Computed values

Within PBE+D3(BJ), Nb substituting for Ta in TaWS2Se2 (P-6m2) (1 in 4) is found to have a lattice constant a of 3.291 Å, a lattice constant c of 12.31 Å, a mean distance from the doped site to its 6 nearest neighbours of 2.466 Å and a change in volume per atom of -0.058 %.